Simulation summary

Task: estimate the GGA-PBEsol result for ordered Sc0.5In0.5N (R3m).
Answer: static dielectric constant 12.7

Q: What does GGA-PBEsol give for HfNiSi (F-43m) (remark: doubtful)?
A: The static dielectric constant is 24.2.

Q: What does GGA-PBEsol give for magnesium tin nitride (R-3m)?
A: The static dielectric constant is 22.0.

Task: estimate the GGA-PBEsol result for BaSr2Al3Ge3H3 (R3).
Answer: static dielectric constant 20.3

Task: estimate the GGA-PBEsol result for HfSiC2 (P3m1).
Answer: static dielectric constant 18.0

Q: What does GGA-PBEsol give for silver bifluoride (R-3m)?
A: The static dielectric constant is 7.2.

Task: estimate the GGA-PBEsol result for 2H-silicon carbide.
Answer: static dielectric constant 10.6
Measurements on SiC (3C and 6H) find a static permittivity of 9.7.

Q: What does GGA-PBEsol give for HgZn2S3 (P3m1) (remark: doubtful)?
A: The static dielectric constant is 12.9.